- ordered Zr0.8Ti0.2N (R-3m): LDA (VWN) N(E) within ~0.2 eV of E_F 0.367 states/eV per atom
- Zn3GeO (Pm-3m): HSE06 N(E) within ~0.2 eV of E_F 0.220 states/eV per atom, second-order elastic constant C11 117.3 GPa, second-order elastic constant C12 83.80 GPa, second-order elastic constant C44 -3.49 GPa
- Sc4AgHg2In (R-3m), on the lattice of Sc4AgZn2In: PBEsol N(E) within ~0.2 eV of E_F 1.096 states/eV per atom
- PdAu2In (P3m1), -2.25% uniaxial strain along [11-20]: r2SCAN N(E) within ~0.2 eV of E_F 0.348 states/eV per atom, ⟨v_F⟩ 7.704 10⁵ m/s, uniaxial normal stress (compression negative) 0.037 GPa
- VMn3Se6 (R-3), -0.8% biaxial strain in the (0001) plane: PBEsol N(E) within ~0.2 eV of E_F 0.646 states/eV per atom, spin polarization near the Fermi level -6.44 %, maximum spin magnetic moment on a single atom 2.619 Bohr magnetons, energy difference ΔE with respect to the unstrained lattice 0.665 meV per atom, mean biaxial stress (tension positive) -0.918 GPa
- TiWMoCo (Imm2), on the lattice of TiNbMoCo: SOGGA11 N(E) within ~0.2 eV of E_F 1.174 states/eV per atom, ⟨v_F⟩ 2.798 10⁵ m/s, spin polarization near the Fermi level 5.16 %, maximum spin magnetic moment on a single atom 0.753 Bohr magnetons
- IrAgCu2Al4 (P3m1), -1.6% uniaxial strain along [0001]: PBEsol N(E) within ~0.2 eV of E_F 0.237 states/eV per atom, energy difference ΔE with respect to the unstrained lattice 3.048 meV per atom, uniaxial normal stress (compression negative) -3.961 GPa
- LuCuO3 (Pm-3m): r2SCAN N(E) within ~0.2 eV of E_F 0.195 states/eV per atom, modulus of rigidity (Hill average) 93.55 GPa, Hill Young's modulus E_H 244.7 GPa, second-order elastic constant C11 393.5 GPa, second-order elastic constant C12 121.8 GPa, second-order elastic constant C44 72.60 GPa
- Ti4O5 (I4/m), -2% biaxial strain in the (100) plane: HSE06 N(E) within ~0.2 eV of E_F 0.304 states/eV per atom, energy difference ΔE with respect to the unstrained lattice -3.865 meV per atom, mean biaxial stress (tension positive) -2.680 GPa
- Ti2SiGe (C2/m), +1% biaxial strain in the (100) plane, other dimensions held: WC N(E) within ~0.2 eV of E_F 0.582 states/eV per atom
- Sc3Cu4 (I4/mmm), +0.8% biaxial strain in the (001) plane: r2SCAN+rVV10 N(E) within ~0.2 eV of E_F 0.499 states/eV per atom, spin polarization near the Fermi level 28.42 %, maximum spin magnetic moment on a single atom 0.328 Bohr magnetons
- Hf3Sn2 (P4/mbm): HSE06 N(E) within ~0.2 eV of E_F 0.533 states/eV per atom